r2SCAN+rVV10 predicts that (benzene)(1,3-cyclohexadiene)ruthenium adsorbed on a full inhibitor layer of aniline (bound by aniline → C6H6N* + ½ H2; 1.9 per nm²) on clean (0001) surface of ruthenium (A = 1.57 nm² per cell) has a shortest H–Ru distance between the molecule and the surface (H in the molecule, Ru in the surface) of 2.50 Å, a vertical distance of the precursor's Ru above the undisturbed layer's highest heavy atom of 2.6 Å and a sum of the Bader net atomic charges over the adsorbed molecule of -0.02 e.
r2SCAN+rVV10 gives H2 adsorbed on methylated amorphous SiO2 (a model of SiOCH), with 2.8 Si-CH3 and 1.4 OH per nm², carrying the product of C-H* + RuO4 → C-(RuO4·H)* (A = 1.45 nm² per cell) (remark: one patch of a glass that a learned potential made; the slab may have a lower form) a shortest H–Ru distance between the molecule and the surface (H in the molecule, Ru in the surface) of 2.99 Å and a sum of the Bader net atomic charges over the adsorbed molecule of 0.01 e.
r2SCAN+rVV10 predicts that H2 adsorbed on amorphous Ta2O5 with 4.7 OH per nm², carrying the product of O-H* + Ru(EtCp)2 → O-Ru(EtCp)* + EtCpH (1.27 nm² cell) (remark: one patch of a glass that a learned potential made; the adsorbed molecule has a nearly broken bond; the slab has a lower form) has a shortest H–Ru distance between the molecule and the surface (H in the molecule, Ru in the surface) of 1.69 Å, a relative lengthening of the adsorbate's most stretched H-H bond on adsorption of 23 % and a sum of the Bader net atomic charges over the adsorbed molecule of -0.07 e.
r2SCAN+rVV10 gives H2 adsorbed on TiN(111), with a full layer of O in the places of the next N, and H on one O in three, carrying the product of O-H* + RuO4 → O* and (RuO4·H)* (A = 0.93 nm² per cell) (remark: a structure isn't fully relaxed; includes a rearrangement of the surface; the adsorbed molecule has a nearly broken bond; the reference surface relaxed to a lower form) a shortest H–Ru distance between the molecule and the surface (H in the molecule, Ru in the surface) of 1.65 Å, a relative lengthening of the adsorbate's most stretched H-H bond on adsorption of 28 % and a sum of the Bader net atomic charges over the adsorbed molecule of -0.02 e.